crystal	space group	system	method	remark	result
ordered Hf0.75Zr0.25O2	P-42m	neutral missing Hf atom (VHf) (site 2 of 2), periodic cell with 24 atoms	DFT-PBEsol	-	net spin magnetic moment per cell 4 μB
WMoS4	P-3m1	Fe substituting for Mo, 1 in 8	DFT (LDA)	-	net spin magnetic moment per cell 1.996 μB; largest local spin magnetic moment μ_spin 1.636 μB
HgMg4S5	Cm	Cl substituting for S (site 2 of 5), 1 in 15	DFT-r2SCAN	doubtful: the moment doesn't fit the electron count, so bands are partly filled on this k-mesh	net spin magnetic moment per cell 0.556 μB; largest local spin magnetic moment μ_spin 0.059 μB
FeNi	R-3m	neutral O interstitial, 32-atom cell	r2SCAN+rVV10	doubtful	net spin magnetic moment per cell 54.95 μB